Simulation summary

CoCu<sub>5</sub> in P4/mmm; r²SCAN; crystallographic density D<sub>x</sub> 9.172 g/cm³; mean NN distance 2.495 Å; a-axis lattice constant 2.495 Å; c-axis length 10.96 Å; ⟨d⟩ from the Cu site to its 12 NNs 2.523 Å
CrGe<sub>2</sub> in P6<sub>2</sub>22; r²SCAN; crystallographic density D<sub>x</sub> 8.024 g/cm³; mean NN distance 2.564 Å; a-axis lattice constant 4.640 Å; c-axis length 6.568 Å; ⟨d⟩ from the Ge site to its 10 NNs 2.635 Å
Cd4ZnSe5 in R-3m; r²SCAN; crystallographic density D<sub>x</sub> 6.830 g/cm³; mean NN distance 2.793 Å; a-axis lattice constant 3.964 Å; c-axis length 48.78 Å; ⟨d⟩ from the Cd site to its 6 NNs 2.832 Å
Cu₂ScLaO₂Te₂ in P4mm; HSE06; crystallographic density D<sub>x</sub> 6.612 g/cm³; mean NN distance 2.429 Å; a-axis lattice constant 3.985 Å; c-axis length 9.461 Å; ⟨d⟩ from the Sc site to its 4 NNs 2.153 Å